Calculated properties

Compound; Symmetry; Case; Theory; Remark; Result
AlTi₂C; No. 194; vacancy-assisted rhodium migration, on Al's site, paired with a vacancy of Al; DFT-r2SCAN; not checked against measurements; solute–vacancy binding enthalpy at 0 K (positive when the pair is bound) 0.27 eV
amorphous Al₂O₃ with 7.2 OH groups/nm²; -; "C atom (bonded to O and 2 C; one of 2 alike) of intact adsorbed 2,2,6,6-tetramethyl-3,5-heptanedione (enol), coverage 0.45 per nm²"; HSE06 ΔSCF on r2SCAN+rVV10 geometries; "its lab check passed, but had no case like this; one small patch, and a learned potential made the glass; the surface is metastable, as it has a lower form; less sure, as electrons probably drifted into a level that the hole pulls down"; binding energy E_b of the carbon 1s level with respect to the vacuum level of the surface without adsorbates (calibrated to one measured line) 292.85 eV
tantalum disilicide (TaSi₂); No. 180; interstitial carbon atom, most stable site, C next to 2 Si and 1 Ta; DFT-r2SCAN; -; "ħω_min of the three C normal modes (frozen host) 55 meV; second-lowest of the three local vibrational mode energies of C (host atoms fixed) 95 meV; ħω_max of the three C modes (fixed host) 113 meV"
Si(100)-(2×1), with one F on each dimer atom; -; etch step (*Si)2(*SiF)SiF + HF(g) → (*Si)2SiF2 + *SiHF (HF breaking the Si-Si dimer bond), 1.18 nm² cell; HSE06-D3(BJ)//r2SCAN+rVV10; r2SCAN+rVV10 missed its lab check on barriers; activation energy from the adsorbed state 1.59 eV
acetylacetone (enol) adsorbed on amorphous Si3N4 with 4.3 F and 4.3 NH per nm²; -; coverage 0.86 per nm², intact; RPBE-D3//r2SCAN+rVV10; "not checked against measurements; one small patch, and a learned potential made the glass; the surface is metastable, as it has a lower form"; energy of adsorption, negative when adsorption is favorable -0.77 eV
MgO; Fm-3m; B on Mg's site next to Ga on Mg's site, charge 0, Cs symmetry, local vibrational mode: the highest of 3, an asymmetric O-B-O stretch; DFT-r2SCAN; -; "fractional contribution of the defect's boron atom to the kinetic energy of the mode 0.67; fraction of the mode's kinetic energy on an O atom 1.38 Å from the defect's B (larger fraction of 2 such atoms) 0.16; fractional contribution to the mode's kinetic energy from the smaller contributor of 2 oxygen atoms 1.38 Å from the defect's boron 0.16; angle between ⟨110⟩ and the displacement of the defect B atom 0 °"
tetragonal (P42/nmc) ZrO2 with Sr on 3.12% of the cation sites, compensating vacancies on 1.56% of the O sites and uncompensated vacancies on 3.12% of the O sites; -; stress-free, one quasi-random Zr31SrO61 cell; DFT-r2SCAN; "not checked against measurements; the tetragonal cell has distorted in this method"; "short lattice constant of the pseudocubic cell 5.114 Å; intermediate pseudo-cubic cell parameter 5.124 Å; longest cell edge in the pseudocubic setting 5.208 Å"
gaseous MgC18H40N2Si2 in the saturated vapor over solid Mg2(C9H20NSi)4 (C9H20NSi has SMILES C[Si](C)(C)[N-]C1CCCCC1); -; molecular crystal, space group P-1, 1 formula unit per primitive cell; r2SCAN+rVV10//rev-vdW-DF2; "the same calculation in rev-vdW-DF2 missed its lab check on differences between like compounds; melting and decomposition are ignored; a very soft mode may overstate the entropy and pressure"; molar fraction at a saturation vapour pressure of 1 Torr 0.98
H₃PO₄-aided aqueous reaction of water with the SiCN model cluster SiF₃-N(CH₃)₂ that breaks the Si–N bond; -; 3 further explicit waters, etchant at 1 mol/L, associative path; r2SCAN-D4/SMD//B3LYP-D4; this method missed its lab check; "ΔG(INT3, adduct) vs. separated reactants at 25 °C -58.6 kJ/mol; Gibbs free energy of the product complex relative to the separated reactants at 25 °C -102.2 kJ/mol"
low-density amorphous InGaZnO₄ (5.53 g/cm³); -; "O atom (neighbours Ga at 1.86 Å (which has 4 O), In at 2.10 Å (4 O), In at 2.12 Å (5 O); 2.66 Å from the defect) at an O vacancy holding one H (charge 0; as H on metal; the missing O was bonded to 1 In, 1 Ga and 1 Zn; nearest metals Ga at 1.7 Å, Zn at 2.2 Å, In at 2.3 Å, Ga at 2.8 Å and Ga at 3.3 Å)"; DFT-r2SCAN; "not checked against measurements; a learned potential made the glass; it may ionize in a larger cell; this form is never the stable one in HSE06"; "one-third of the trace of the ¹⁷O hyperfine tensor -83.0 MHz; principal ¹⁷O HFCC (smallest in magnitude) -71.0 MHz; principal ¹⁷O HFCC (middle in magnitude) -71.0 MHz; largest-magnitude ¹⁷O A-tensor principal component -105 MHz"
slab model of the orthorhombic Pca21 ZrO₂ (001) surface (free-standing, 6 cation layers); -; polar axis c, 1×2 cell, with 2 × (OH⁻ added on the positive face and H⁺ added on the negative face), doped with 2 Sm for Zr and 1 O vacancy per 53 Å² cell, dopants in the outermost cation layer at the polarization's negative face; LDA on r2SCAN+rVV10 geometries; not checked against measurements; E_sol(Sm), bixbyite Sm₂O₃ consumed, monoclinic ZrO₂ released -0.672 eV per Sm
the reaction Ni(CH2CHCH2)2* + H* → Ni(CH2CHCH2)* + CH3CHCH2* on Al-terminated NiAl(100); -; -; RPBE//rev-vdW-DF2; this method puts whole depositions too far uphill; Δ_rE for separately adsorbed species -1.13 eV
amorphous oxide with a metal composition of In:Ga:Zn = 2:1:3; -; O atom (bonded to 2 Ga and 2 Zn at 1.84 to 2.14 Å), defect-free, quenched sample 7; r2SCAN with semicore states; "such values missed their lab check; a learned potential made the glass; the sign means little, as η is near 1"; electric quadrupole coupling constant C_Q of the O-17 nucleus -2.74 MHz
pre-reactive complex for the protonolysis reaction NiCl₂ + HBr → NiBrCl + HCl in the gas phase; -; triplet; ωB97X-D3(BJ); -; "r_H–Cl (bond formed during the reaction) 2.94 Å; Mayer bond order of the H–Cl bond formed in the reaction 0.00"
Hf₂Si₂O₅N₂ (amorphous); -; reaction Hf-O + HBr → Hf-Br + H-O of one molecule with one Hf-O bond, at one 2.24 Å bond picked for a low product, with the attacked Hf bonded to 6 O, and the leaving O to 1 Si and 2 Hf at angles of 98° and 142° to the bond; r2SCAN+rVV10; a learned potential made the glass; calculated supercell bandgap at the Γ point prior to insertion of the molecule 3.14 eV
HCOOH* → COOH* + H* on Ir(111) with 2.5 Me-amd per nm²; -; 1.61 nm² cell, Me-amd: N,N'-dimethylacetamidinate; harmonic transition-state theory on optB88-vdW//rev-vdW-DF2; "the same calculation in rev-vdW-DF2 missed its lab check on clean surfaces' barriers; any barrier to entering the layer is left out"; log10 γ (reaction probability per gas-phase collision with the surface, no blocking by the layer, 300 °C) -1.9